L12 Pt$_3$Al, (110) biaxial strain, ε = +1.6% | LAK | density of states within about 0.2 eV of the Fermi energy: 0.700 states/eV per atom | average v$_F$: 3.861 10⁵ m/s | strain-induced change in total energy: 8.220 meV atom⁻¹ | average in-plane normal stress (+ tensile, − compressive): 5.336 GPa
K3OsS4 [I4/mmm] | LDA | density of states within about 0.2 eV of the Fermi energy: 0.836 states/eV per atom | maximum atom-resolved spin moment: 0.000 Bohr magnetons
Pd$_5$SnAs$_2$ [Immm] | HSE12s | density of states within about 0.2 eV of the Fermi energy: 0.349 states/eV per atom
Sr2Zn3Ga4Si [P-4m2] | TM | density of states within about 0.2 eV of the Fermi energy: 0.301 states/eV per atom
Sc$_3$Hf$_2$N$_4$ [R$\bar{3}$m], +1% [0001] uniaxial strain | GGA-PBEsol | density of states within about 0.2 eV of the Fermi energy: 0.320 states/eV per atom | strain-induced change in total energy: 1.165 meV atom⁻¹ | uniaxial normal stress (compression negative): 2.805 GPa
NbTiMoS$_6$ [P3m1], (0001) biaxial strain, ε = +1% | rVV10 (remark: doubtful: the average over energy may be far from the value at the Fermi level itself, and can even change the other way) | density of states within about 0.2 eV of the Fermi energy: 0.539 states/eV per atom
ordered NbS$_{1.5}$Te$_{0.5}$, two-dimensional structure, uniaxially strained by +0.8% along a shortest lattice vector | LDA | density of states within about 0.2 eV of the Fermi energy: 0.836 states/eV per atom | strain-induced change in total energy: 0.375 meV atom⁻¹ | σ$_{2D}$ (uniaxial, tensile positive): 0.408 N/m
RuIrNi$_2$Al$_4$ [Pmm2], biaxially strained by +2.25% in the (001) plane, cell otherwise fixed | r²SCAN | density of states within about 0.2 eV of the Fermi energy: 0.425 states/eV per atom | strain-induced change in total energy: 18.26 meV atom⁻¹ | average in-plane normal stress (+ tensile, − compressive): 9.835 GPa
PtAg [Pm$\bar{3}$m] | HSE | density of states within about 0.2 eV of the Fermi energy: 0.385 states/eV per atom | average v$_F$: 7.811 10⁵ m/s
MoNbSe$_2$Te$_2$ [P3m1] | HISS | density of states within about 0.2 eV of the Fermi energy: 0.472 states/eV per atom
Ta$_6$Mo [I4/mmm], at p = 3 GPa | OFR2 | density of states within about 0.2 eV of the Fermi energy: 1.159 states/eV per atom
ZnGaSnBi3 [Imm2] | GGA-PBEsol | density of states within about 0.2 eV of the Fermi energy: 0.147 states/eV per atom | G$_H$: 16.90 GPa | Hill-averaged Young's modulus: 44.50 GPa | ν$_H$: 0.317 | aggregate compressional wave velocity V$_P$: 2.938 km/s | polycrystalline shear wave velocity: 1.522 km/s
scandium monophosphide [P$\bar{6}$m2] | HSE12 | density of states within about 0.2 eV of the Fermi energy: 0.032 states/eV per atom
tantalum disulphide [R$\bar{3}$m] | BEEF-vdW | density of states within about 0.2 eV of the Fermi energy: 0.531 states/eV per atom | average v$_F$: 4.947 10⁵ m/s
SmTlTe2 [R-3m] | PBEsol+SOC | density of states within about 0.2 eV of the Fermi energy: 2.419 states/eV per atom | maximum atom-resolved spin moment: 5.276 Bohr magnetons | maximum absolute local orbital moment: 2.004 Bohr magnetons
Fe$_3$Ni [P2/m] | r²SCAN | density of states within about 0.2 eV of the Fermi energy: 0.588 states/eV per atom | average v$_F$: 4.150 10⁵ m/s | spin polarization near E$_F$: -56.82 % | maximum atom-resolved spin moment: 2.805 Bohr magnetons